With r²SCAN, we obtain for YTh3P4 (space group Pm-3m, No. 221) an intraband plasma frequency of 5.05 eV, an rms Fermi velocity ⟨v_F²⟩^(1/2) of 7.44 ×10⁵ m/s and an electrical resistivity times electron MFP of 14.5 ×10⁻¹⁶ Ω m².